Computed values

| Formula | Case | Functional | Remark | Isotropic component of the aluminum-27 hyperfine interaction [MHz] | Axial part b of the aluminum-27 hyperfine interaction (A∥ = A_iso + 2b) [MHz] |
|---|---|---|---|---|---|
| AlN (aluminium nitride) | (V_N + Hf_Al) complex, charge -1, spin 1/2, about C1 symmetry, nucleus: Al with 3 N at 1.93 to 1.95 Å, 2.83 Å from the atom with the most spin | HSE06 | the isotropic part lacks core polarization | 243 | 16.4 |
| α-aluminum(III) oxide | (N_O + Ga_Al) complex, charge 0, spin 1/2, about C1 symmetry, nucleus: Al with 5 O at 1.84 to 2.02 Å and 1 N at 2.01 Å, 2.01 Å from the atom with the most spin | HSE06 | the isotropic part lacks core polarization | 5.16 | 3.98 |